[r²SCAN, initial state alone] Zn2Y3SrSi2Sb2 in R-3m, element: Sr: mean Sr 3d5/2 core-electron binding energy (CEBE) neglecting final-state effects = 133.15 eV, maximum Sr 3d5/2 BE difference between sites (initial-state estimate) = 0.00 eV